First-principles data

monoclinic HfO2, N_O–N_O pair, 3-fold Hf-coordinated O site (mean distance 2.08 Å) and 3-fold Hf-coordinated O site (mean distance 2.08 Å), total magnetic moment 0 μB for q = 0 and 1 μB for q = -1, metastable configuration for q = -1; DFT-HSE06 (remark: it has rearranged away from the named sites; one charge is never the lowest (negative U); the host also self-traps holes; such energies were too low in their lab check); photon energy of vertical emission on hole capture at charge -1, if radiative 3.69 eV
monoclinic ZrO2, Ga_Zr, spin-polarized, total moment 3 μB at charge state +2 and 2 μB at charge state +1; HISS (remark: the same atoms are lower as another defect; such values missed their lab check); E_em for electron capture at q = +2 (vertical, if radiative) 3.98 eV